Simulation summary

MgLaYO4 [I4mm], external pressure of 2 GPa; DFT (LDA); volume per atom 12 Å³ per atom
Hf2Zr3S10 [C2/m]; SevenNet-l3i5 (machine-learned potential); volume per atom 20 Å³ per atom
BaCdF4 [R-3m]; PET-MAD-S 1.6 (machine-learned potential); elastic constant C44 29.97 GPa
Sn2SSe [R-3m]; DFT (LDA); volume per atom 24 Å³ per atom